DFT results

Q: What does LMBJ give for Cd₂Zn₂S₃Se (space group Pmm2, No. 25)?
A: The hole mass (harmonic mean over directions) is 0.588 m_e.

Task: estimate the PET-OMAD-S (machine-learned potential) result for PbHg4SeTe4 (space group R3m).
Answer: formation energy -0.1 eV per atom